{"formula": "strontium silver telluride (SrAg2Te2)", "sg": "I4/mmm", "xc": "rev-vdW-DF2", "atomic volume [Å3/atom]": 28.0}